DFT results

Compound  Symmetry  Case  Method  Remark  E_surf [J/m²]
In7PtSe20  P1  (1-10) surface plane  r²SCAN+rVV10  -  0.1
Co7Ge8NbTe8  P1  (010) surface plane, no spin  DFT-r2SCAN  may be polar  0.7
CdAgTlTe3  Cm  (111) surface plane  r²SCAN+rVV10  -  0.4
trirutile-type Al2TeO6  -  (201) surface plane  DFT-r2SCAN  -  1.7
Tl2Pt2O7  Fd-3m  (111) surface  DFT-r2SCAN  may be polar  1.6
tetraphosphorus heptaoxide  P21/c  (010) surface plane  r²SCAN+rVV10  -  0.2
BiSnPt2Ba  P21/m  (010) surface plane  r²SCAN+rVV10  -  0.9
fluorite-type CoSi2  Fm-3m  (110) surface, no spin  r²SCAN+rVV10  -  2.2